First-principles data

DFT-r2SCAN run on Li2NbVS4 (space group P-6m2, no. 187) finished: computed direct band gap = 0.26 eV
DFT-HSE06 run on MgMnP2O7 (space group C2, no. 5) finished: computed direct band gap = 5.71 eV